DFT results

Task: estimate the rev-vdW-DF2 result for Pt(MeCp)Me3 adsorbed on Ir(111), with a quarter layer of O in fcc hollows (2×2) (0.98 intact molecules per nm²).
Answer: shortest bond length between an C atom of the adsorbate and an Ir atom of the surface 2.28 Å

Task: estimate the rev-vdW-DF2//r2SCAN+rVV10 result for the reaction SiH3(NiPr2) → SiH2(NiPr2)* + H* (SiH3(NiPr2) = (diisopropylamino)silane) at a full inhibitor layer of butanethiol (bound by BuSH → C4H9S* + ½ H2; 5.7 per nm²) on pristine Ru(0001) (in-plane cell area 1.57 nm²) (remark: not checked against measurements; from a constrained structure, not a true saddle).
Answer: apparent activation energy relative to the separated reactants 4.87 eV and barrier height measured from the adsorbed state 5.20 eV

Task: estimate the rev-vdW-DF2//r2SCAN+rVV10 result for RuO₄ adsorbed on hydroxylated wurtzite ZnO(101̄0), with 3.0 terminal OH, 3.0 bridging OH and 3.0 H₂O per nm² (0.75 intact molecules per nm²) (remark: not checked against measurements).
Answer: adsorption energy, defined as E(adsorbate/surface) − E(surface) − E(free adsorbate) -0.41 eV

Task: estimate the self-consistent HSE06 on r2SCAN+rVV10 geometries result for a zero-bias junction of w-GaN(0001) with N-terminated NbN(111) on both sides (8 cation layers thick, rock-salt NbN strained to match the film, abrupt interfaces, single domain) (remark: the same calculation in HSE06 missed its lab check; in GaN, electron barriers came out too high and hole barriers too low; a hybrid is unreliable in the metal).
Answer: conduction-band offset from the electrode Fermi level (P away from the interface) 1.85 eV, Schottky barrier for electrons ΦBn (P toward the contact) 1.42 eV, Φp (P pointing away from the interface) 1.42 eV and p-type SBH (polarization into the interface) 1.85 eV

Task: estimate the r2SCAN+rVV10//rev-vdW-DF2 result for the reaction CH3NHCH* → CH3NHC* + H* on Cu(111) (remark: the same calculation in rev-vdW-DF2 missed its lab check).
Answer: activation barrier relative to the adsorbed reactant 0.65 eV

Q: What does ωB97M-V/SMD//B3LYP-D4 give for the aqueous cleavage of the Si-O bond of Si(OH)3-OAl(OH)3⁻ (a cluster model of a silicate of Al) by HF (with 3 extra explicit water molecules and 1 M etchant, via an associative route) (remark: this method missed its lab check; includes the metal's uptake of water; the metal may hold too few waters; forms with a further bridge, which can be much lower, were left out)?
A: The Gibbs free energy of the reactant complex relative to the separated reactants at 25 °C is -2.6 kJ/mol, the G_rel of the 1st TS (forming Si–F bond, 25 °C, zero at separated reactants) is 43.0 kJ/mol, the free energy of intermediate 1 (adduct) at 25 °C with respect to the separated reactants is 37.1 kJ/mol, the Gibbs free energy of TS2 (2 H transfers) relative to the separated reactants at 25 °C is 60.1 kJ/mol, the relative free energy at 25 °C of the adduct formed as the second intermediate, with the sum of the isolated reactants set to zero is 17.2 kJ/mol and the ΔG‡ for Si-O bond cleavage via TS3 measured from the separated reactants at 25 °C is 21.9 kJ/mol.

Q: What does r2SCAN+rVV10 give for the reaction P(SiH3)3(g) + Cl* → P(SiH3)2* + SiH3Cl(g) (exchange with a surface group; the two bonds swap partners) at a surface Ge atom on Ge(001)-(2×1)-Cl surface (in-plane supercell area 2.56 nm²) (remark: not checked against measurements)?
A: The precursor-state adsorption energy before reaction (negative = bound) is -0.36 eV, the ΔE_rxn from the separated reactants to the separated products is -0.38 eV, the energy of the adsorbed products relative to the separated reactants, before desorption is -0.46 eV and the product desorption energy is 0.09 eV.

Task: estimate the ωB97X-D3(BJ) result for gaseous Ir(MeCp)(chd) (name: (1,3-cyclohexadiene)(methylcyclopentadienyl)iridium).
Answer: min. Ir-C distance (centre to ligand) 2.108 Å, largest Ir–C separation between centre and ligand 2.264 Å and MeCp-Ir-chd angle 175 degrees

Task: estimate the r2SCAN+rVV10//rev-vdW-DF2 result for the reaction TiCl* + H* → Ti* + HCl* on Si-terminated TiSi(210) (axes b < c < a) (remark: this method puts whole depositions too far uphill).
Answer: ΔrE for separately adsorbed species 2.42 eV

Task: estimate the RPBE ΔSCF on r2SCAN+rVV10 geometries result for a C atom (in C4H9S; bonded to 2 H and 2 C; one of 2 alike) of reacted BuSH (split into C4H9S (on Rh) and H (on Rh)) on bare Rh(111) surface (coverage = 1.01/nm2) (remark: its lab check passed, but had no case like this; other products may be lower).
Answer: EB(C 1s) (EF = 0, calibrated to one experimental line) 284.42 eV

Q: What does DFT (PBEsol) give for antipolar orthorhombic Pbca ZrO₂ with a magnesium cation fraction of 3.12% and a compensating oxygen-vacancy concentration of 1.56% of O sites (fully relaxed, single Zr₃₁MgO₆₃ SQS) (remark: not checked against measurements)?
A: The minimum pseudocubic lattice parameter is 5.020 Å, the intermediate pseudo-cubic cell parameter is 5.083 Å and the largest pseudocubic lattice parameter is 5.240 Å.

Task: estimate the B3LYP-D4/C-PCM with 12 explicit outer waters result for Fe(C₆H₄N₃)(H₂O)₅⁺ (aq) (octahedral, quintet, ligand bound by 1 ring N; ligand, in any protonation state: benzotriazole).
Answer: mean Fe–N_ring bond distance 2.181 Å, mean Fe–O(water) bond distance 2.175 Å, number of solute–outer water hydrogen bonds with the solute as donor 9 and number of H-bonds accepted by the solute from the outer waters 6

Task: estimate the RPBE on rescaled rev-vdW-DF2 geometries result for I in place of one Al atom 5.7 Å below the Al-terminated NiAl(100) surface (remark: the same calculation in rev-vdW-DF2 missed its lab check on pure metals; the clean slab may be magnetic).
Answer: ΔE for host + HI(g) → host with I replacing one Al + ½ H₂(g) + Al(s) 5.10 eV

Task: estimate the HSE06 on r2SCAN geometries result for an O atom (bonded to 1 In, 1 Ga and 2 Zn at 1.86 to 2.16 Å) in amorphous InGaZnO4 of low density (5.53 g/cm³) (defect-free, quenched sample 4) (remark: such values missed their lab check; a learned potential made the glass).
Answer: ¹⁷O quadrupole coupling constant (C_Q) 3.34 MHz

Q: What does r2SCAN ΔSCF on r2SCAN+rVV10 geometries give for a C atom (in C12H33HfN4; bonded to 2 H, N and C; C-N 1.48 Å, C-C 1.51 Å) of reacted Hf(NEtMe)4 (turned into C12H33HfN4 (with H from the slab, on O)) on Si(100)(2×1) with 0.5 ML OH and 0.5 ML H paired on each dimer, with OH confined to one side of the row (coverage = 0.42/nm2) (remark: not checked against measurements; other products may be lower)?
A: The shift in C 1s core binding energy relative to carbon attached to 2 H, N and another C in Hf(NMeEt)4 gas is -0.19 eV, the initial-state part of the C 1s shift (relative to C bonded to 2 H, N and C in gaseous Hf(NEtMe)4) is 0.75 eV and the final-state (screening) part of the C 1s shift (relative to C bonded to 2 H, N and C in gaseous Hf(NEtMe)4) is -0.94 eV.

Q: What does rev-vdW-DF2 give for Ti(N(CH3)2)2Cp(NH) adsorbed on N/Ti-terminated TiN(100) (remark: some starts fell apart, so it may be short-lived)?
A: The longest C–C bond in the adsorbed species is 1.45 Å.

Task: estimate the DFT (PBEsol) result for CsCl-type TiRh (r2SCAN-relaxed structure) (remark: the lattice has imaginary phonons at 295 K in one or more functionals).
Answer: ρ₀λ figure of merit in the constant-mean-free-path approximation 5.33 ×10⁻¹⁶ Ω m²

Q: What does transition-state theory on ωB97M-V//r2SCAN+rVV10 give for the reaction O-H* + Ru(EtCp)2 → O-Ru(EtCp)* + EtCpH (Ru(EtCp)2 = bis(ethylcyclopentadienyl)ruthenium) at a full inhibitor layer of bis(dimethylamino)dimethylsilane (bound by SiMe2(NMe2)2 + H* → SiC4H12N* + C2H7N; 1.8 per nm²) on non-crystalline Al₂O₃ with 7.2 surface OH groups per square nanometer (10 Pa gas pressure, 1.11 nm² cell) (remark: not checked against measurements; one patch of a glass that a learned potential made; the slab has a lower form; with estimated vibrations)?
A: The log10(net TOF / s⁻¹) at 150 °C, without competing reactions is -37.6, the log10(net TOF / s⁻¹) at 250 °C, without competing reactions is -30.9 and the log10(net TOF / s⁻¹) at 350 °C, without competing reactions is -26.3.

Q: What does PBEsol ΔSCF on r2SCAN+rVV10 geometries give for an N atom (in a molecule with no bond to the surface; bonded to 2 C and Si; accepting an H bond from O) of intact adsorbed SiMe2(NMe2)2 on α-cristobalite SiO2(101) with 4.9 single silanols per nm² (coverage 0.61 per nm²) (remark: its lab check passed, but had no case like this)?
A: The N 1s core-electron binding energy (CEBE) from the adsorbate-free substrate's vacuum level on a scale anchored to one measured line is 404.54 eV.

Task: estimate the LAK ΔSCF on r2SCAN geometries result for an O atom (neighbours Zn at 1.97 Å (which has 4 O), Zn at 2.01 Å (5 O), Zn at 2.05 Å (5 O), In at 2.10 Å (6 O)) in amorphous In-Ga-Zn oxide (In:Ga:Zn = 1:3:6) (defect-free, quenched sample 1) (remark: not checked against measurements; a learned potential made the glass).
Answer: O 1s XPS binding energy shift vs. the mean over O atoms in the defect-free film -0.38 eV

Q: What does transition-state theory on RPBE//r2SCAN+rVV10 give for the etch step CH3F(g) → CH3 (on 1 O) + F (on 1 Hf) (CH3F breaking its C-F bond) on bare amorphous HfO2 (1.19 nm² cell) (remark: not checked against measurements; one patch of a glass that a learned potential made)?
A: The common logarithm of the reaction frequency per free site in s⁻¹ at 250 °C, gas supplied at 1 Torr is -8.8, the common logarithm of the reaction frequency per free site in s⁻¹ at 600 °C, gas supplied at 1 Torr is -4.4, the lg(k/s⁻¹) at 25 °C, reactant already adsorbed is -10.7, the lg(k/s⁻¹) at 250 °C, reactant already adsorbed is -0.9 and the lg(k/s⁻¹) at 600 °C, reactant already adsorbed is 4.4.

Q: What does rev-vdW-DF2 give for the band of the Hf-Si stretch of Si bonded to three Ge and Hf (mixed with the motion of the slab's own bonds; Hf-Cl stretch of Cl bonded to Hf; one mode per cell) at the reacting site after the step Si-H* + HfCl4 → Si-HfCl3* + HCl on Si0.5Ge0.5(100)-(2×1), with one H on each dimer atom (1.2 nm² cell) (remark: one random arrangement of the alloy; the product may have lower forms)?
A: The d_avg of the bonds involved in the stretching mode is 2.642 Å.

Task: estimate the r2SCAN+rVV10 result for Mg and Zr co-doped wurtzite AlN (16.7% and 16.7% of cation sites, respectively) ((0001) film, biaxial strain ε = -2%, one quasi-random cation arrangement in an Al₃₂Mg₈Zr₈N₄₈ cell).
Answer: effective coordination number of aluminum 3.9, mean bond length around Al 1.888 Å, effective coordination number of magnesium 3.9, mean bond length around Mg 2.043 Å, effective coordination number of zirconium 3.9 and mean bond length around Zr 2.048 Å

Q: What does ωB97M-V without VV10//ωB97X-D3(BJ) give for gaseous W(NH2) (name: amidotungsten) (remark: a ground state's spin is unsure)?
A: The total dipole moment is 1.23 D.

Task: estimate the r2SCAN+rVV10 result for rutile TiO₂ with 4 Ga_Ti and 2 V_O per 8-f.u. cell (lowest-energy configuration found, relaxed to zero stress, space group P1, parent rutile axes with a ≤ b) (remark: this method missed its lab check; the rutile cell is probably only metastable; undoped rutile TiO2 comes out much too soft).
Answer: polar soft-mode frequency ωSM along a 208 cm⁻¹, soft TO mode frequency for E ∥ b 261 cm⁻¹, c-axis soft-mode frequency 367 cm⁻¹, Δε_soft/ε_ion along a 0.11, b-axis soft-mode contribution normalized to the b-axis ionic dielectric constant 0.25 and soft-mode fraction of the ionic dielectric constant along c 0.31

Q: What does r2SCAN meta-GGA give for germanium triphosphide (space group R3̄m)?
A: The lattice parameter a (hexagonal setting) is 7.056 Å and the c-axis length of the hexagonal unit cell is 10.168 Å.

Task: estimate the harmonic transition-state theory on r2SCAN+rVV10//rev-vdW-DF2 result for the reaction SiH3Cl* → SiH2Cl* + H* on Si-terminated tetragonal MoSi2(112) precovered with 16.9 Si per nm² (1.24 nm² cell) (remark: the same calculation in rev-vdW-DF2 missed its lab check on clean surfaces' barriers; the layer has a lower arrangement that the search missed; the surface itself rearranges; counts from the reactant's rearranged layer).
Answer: log10 of the fraction of gas-phase collisions with the surface that lead to reaction at 300 °C -3.3

Task: estimate the HSE06 on r2SCAN+rVV10 geometries result for strontium replacing hafnium paired with a vacancy of oxygen at the 180-degree domain wall on (100) in polar orthorhombic (Pca21) HfO₂ (with the tetragonal pattern reversed and the polar layers in register, charge 0, defect at (0, 0, 0) and (0.25, -0.25, 0.25) of the non-polar parent's cell, 3-fold O site, one defect per 51 Å² of wall, wall moving with oxygen crossing the cation plane) (remark: not checked against measurements).
Answer: domain-wall motion barrier without the defect, for the same wall area 0.097 eV

Q: What does r2SCAN+rVV10 give for one HF molecule in organosilicate glass (SiCOH) with one methyl group to each Si (modelled as Si22C22O33H66) (at one cell's bottleneck, centred 1.59 Å from the nearest atom of the undisturbed glass, closest contact H to H 1.98 Å, at the transition state) (remark: the glass is a bond-switching model)?
A: The highest harmonic frequency of the guest (host atoms fixed) is 3960 cm⁻¹, the 2nd highest harmonic frequency from the guest-only partial Hessian is 340 cm⁻¹, the 3rd highest harmonic vibrational wavenumber of the guest in the rigid glass is 160 cm⁻¹, the guest harm. vib. freq. (4th highest, glass fixed) is 110 cm⁻¹ and the guest harm. vib. freq. (5th highest, glass fixed) is 70 cm⁻¹.

Q: What does ωB97M-V/SMD//B3LYP-D4 give for the aqueous cleavage of the Si-Si bond of SiF3-SiH3 (a cluster model of silicon) by F⁻ (3 further explicit waters, etchant at 1 mol/L, associative path) (remark: this method missed its lab check)?
A: The gas-phase electronic contribution to the activation free energy at 25 °C is 126.2 kJ/mol, the continuum solvation term of the activation Gibbs energy ΔG‡ at 25 °C is -50.7 kJ/mol, the zero-point component ΔE_ZPE of the Gibbs activation energy at 25 °C is -4.7 kJ/mol, the thermal enthalpy correction to ΔG‡ (excluding ZPE) at 25 °C is -4.0 kJ/mol and the -TΔS term in the Gibbs free energy barrier at 25 °C is 7.7 kJ/mol.

Task: estimate the r2SCAN meta-GGA result for cubic zinc-blende GaN with 25% of the cations substituted by B (fully relaxed, single Ga₃₆B₁₂N₄₈ SQS) (remark: not checked against measurements).
Answer: total energy relative to the wurtzite structure 14.2 meV per formula unit

Task: estimate the r2SCAN+rVV10//PBE0-D3(BJ) result for the gas-phase reaction Al(CH3CH(CH2)CH3)Br2 → AlHBr2 + CH3C(CH2)CH3 (remark: the same calculation in ωB97M-V missed its lab check on main-group barriers; the saddle lies below the separated products).
Answer: activation enthalpy of an individual reaction step at 298 K 96.1 kJ/mol